monoclinic HfSc2Cu3Al6 in C2/m
functional: GGA-PBEsol
longitudinal sound velocity vl (polycrystalline): 6.132 km s⁻¹
isotropic aggregate VS: 3.673 km s⁻¹
Debye temperature ΘD from the average sound velocity: 482.3 K

cubic TaRu2Cu in Fm-3m
functional: PET-OMAD-S (machine-learned potential)
longitudinal sound velocity vl (polycrystalline): 5.040 km s⁻¹
isotropic aggregate VS: 2.344 km s⁻¹
Debye temperature ΘD from the average sound velocity: 326.5 K

cubic Cd2Si in Fm-3m
functional: PET-OMAD-S (machine-learned potential)
longitudinal sound velocity vl (polycrystalline): 3.596 km s⁻¹
isotropic aggregate VS: 1.520 km s⁻¹
Debye temperature ΘD from the average sound velocity: 184.1 K

triclinic Au2Al2Se3S in P1
functional: GGA-PBEsol
longitudinal sound velocity vl (polycrystalline): 3.820 km s⁻¹
isotropic aggregate VS: 1.943 km s⁻¹
Debye temperature ΘD from the average sound velocity: 236.1 K

monoclinic BaSr3Mg2P4 in Cm
functional: GGA-PBEsol
longitudinal sound velocity vl (polycrystalline): 4.811 km s⁻¹
isotropic aggregate VS: 2.785 km s⁻¹
Debye temperature ΘD from the average sound velocity: 306.8 K

monoclinic Al2PAs in P21/m
functional: GAM
longitudinal sound velocity vl (polycrystalline): 6.489 km s⁻¹
isotropic aggregate VS: 3.852 km s⁻¹
Debye temperature ΘD from the average sound velocity: 447.7 K

cubic Ba2LuPO6 in Fm-3m
functional: PET-OMat-S (machine-learned potential)
longitudinal sound velocity vl (polycrystalline): 6.182 km s⁻¹
isotropic aggregate VS: 3.607 km s⁻¹
Debye temperature ΘD from the average sound velocity: 508.1 K

monoclinic BaSr7Si16 in Pm
functional: GGA-PBEsol
longitudinal sound velocity vl (polycrystalline): 4.548 km s⁻¹
isotropic aggregate VS: 2.631 km s⁻¹
Debye temperature ΘD from the average sound velocity: 297.2 K

cubic RuIr3Ga4 in Im-3m
functional: DFT-LDA
longitudinal sound velocity vl (polycrystalline): 5.182 km s⁻¹
isotropic aggregate VS: 2.610 km s⁻¹
Debye temperature ΘD from the average sound velocity: 367.2 K

cubic ZrSnPt6 in Fm-3m
functional: GGA-PBEsol
longitudinal sound velocity vl (polycrystalline): 4.489 km s⁻¹
isotropic aggregate VS: 2.241 km s⁻¹
Debye temperature ΘD from the average sound velocity: 296.9 K

WIrGe in F-43m
functional: PET-MAD-S 1.6 (machine-learned potential)
longitudinal sound velocity vl (polycrystalline): 4.273 km s⁻¹
isotropic aggregate VS: 1.679 km s⁻¹
Debye temperature ΘD from the average sound velocity: 219.0 K

monoclinic Mg2Cd2Zn2TeSe5 in Pm
functional: GGA-PBEsol
longitudinal sound velocity vl (polycrystalline): 3.867 km s⁻¹
isotropic aggregate VS: 1.844 km s⁻¹
Debye temperature ΘD from the average sound velocity: 207.0 K

tetragonal Nb2IrPt5 in I4/mmm
functional: HSE
longitudinal sound velocity vl (polycrystalline): 4.891 km s⁻¹
isotropic aggregate VS: 2.452 km s⁻¹
Debye temperature ΘD from the average sound velocity: 329.5 K

cubic cadmium oxide (CdO) in Pm-3n
functional: PET-OMAD-S (machine-learned potential)
longitudinal sound velocity vl (polycrystalline): 4.316 km s⁻¹
isotropic aggregate VS: 1.489 km s⁻¹
Debye temperature ΘD from the average sound velocity: 186.0 K
measured: CdO (cubic, Fm-3m): Debye temperature = 415 K

monoclinic Sr6As3P in Cm
functional: GGA-PBEsol
longitudinal sound velocity vl (polycrystalline): 3.774 km s⁻¹
isotropic aggregate VS: 2.042 km s⁻¹
Debye temperature ΘD from the average sound velocity: 215.8 K

cubic TaRuBi in F-43m
functional: PET-MAD-S 1.6+D3(BJ) (machine-learned potential)
longitudinal sound velocity vl (polycrystalline): 4.422 km s⁻¹
isotropic aggregate VS: 2.042 km s⁻¹
Debye temperature ΘD from the average sound velocity: 252.3 K

cubic MgLu3N in Pm-3m
functional: MACE-MPA-0 (machine-learned potential)
longitudinal sound velocity vl (polycrystalline): 4.128 km s⁻¹
isotropic aggregate VS: 2.253 km s⁻¹
Debye temperature ΘD from the average sound velocity: 271.1 K

cubic TaW2Nb in F-43m
functional: PET-OMAD-S (machine-learned potential)
longitudinal sound velocity vl (polycrystalline): 4.422 km s⁻¹
isotropic aggregate VS: 2.042 km s⁻¹
Debye temperature ΘD from the average sound velocity: 269.0 K

rock-salt rubidium chloride in Fm-3m
functional: GGA-PBEsol
longitudinal sound velocity vl (polycrystalline): 3.108 km s⁻¹
isotropic aggregate VS: 1.710 km s⁻¹
Debye temperature ΘD from the average sound velocity: 173.4 K
measured: longitudinal speed of sound = 3.093 km/s (NaCl structure, polycrystal, derived from elastic constants and density, VRH average), transverse speed of sound = 1.643 km/s (rock salt, 295 K, Hill average from single-crystal stiffnesses, ultrasonic pulse), Debye temperature = 165 K

cubic HgYAuGa in F-43m
functional: PET-OMat-S (machine-learned potential)
longitudinal sound velocity vl (polycrystalline): 2.674 km s⁻¹
isotropic aggregate VS: 0.804 km s⁻¹
Debye temperature ΘD from the average sound velocity: 98.58 K

cubic TaRuNi4 in F-43m
functional: r²SCAN
remark: doubtful
longitudinal sound velocity vl (polycrystalline): 5.971 km s⁻¹
isotropic aggregate VS: 3.289 km s⁻¹
Debye temperature ΘD from the average sound velocity: 477.3 K

monoclinic GaAl2As2Sb in Cm
functional: GGA-PBEsol
longitudinal sound velocity vl (polycrystalline): 5.035 km s⁻¹
isotropic aggregate VS: 2.858 km s⁻¹
Debye temperature ΘD from the average sound velocity: 324.7 K

orthorhombic MoAg3 in Pmmm
functional: GGA-PBEsol
longitudinal sound velocity vl (polycrystalline): 4.543 km s⁻¹
isotropic aggregate VS: 2.176 km s⁻¹
Debye temperature ΘD from the average sound velocity: 287.6 K

MnIn2 in P4/mmm
functional: GGA-PBEsol
longitudinal sound velocity vl (polycrystalline): 4.285 km s⁻¹
isotropic aggregate VS: 2.481 km s⁻¹
Debye temperature ΘD from the average sound velocity: 300.1 K